Calculated properties

r2SCAN predicts that a (015) slab of Ta3W (space group Immm) has a surface energy of 3.05 J/m2.

r2SCAN+rVV10 predicts that a (10-10) slab of Sc3Bi2Se (space group P63/mmc) has a surface energy of 0.92 J/m2.

r2SCAN predicts that a (101) slab of Cr4Re (space group I4/m) has a surface energy of 2.98 J/m2.

r2SCAN gives a (011) slab of RbYZnTe3 (space group Cmcm) a surface energy of 0.30 J/m2.

r2SCAN gives a (130) slab of Cs2ZrAs2 (space group Ibam) a surface energy of 0.20 J/m2.

r2SCAN predicts that a (1-11) slab of ScIn24Al7N32 (space group P1) has a surface energy of 1.57 J/m2.

r2SCAN+rVV10 predicts that the (001) surface of SnSiSe2 (space group Pmc21) has a surface energy of 0.34 J/m2.

r2SCAN predicts that a (0001) slab of copper barium tin sulfide (space group P3121) (remark: may be polar) has a surface energy of 0.71 J/m2.

r2SCAN+rVV10 predicts that a (110) slab of AgZn2AlSe4 (space group I-42m) has a surface energy of 0.55 J/m2.

r2SCAN+U+rVV10 predicts that a (101) slab of Ba3VO5 (space group I4/mcm) (remark: may be polar) has a surface energy of 0.88 J/m2.

r2SCAN gives a (110) slab of ScHf6N (space group C2/c) a surface energy of 2.10 J/m2.

r2SCAN gives the (131) surface of HfZr5C5 (space group Cm) a surface energy of 1.85 J/m2.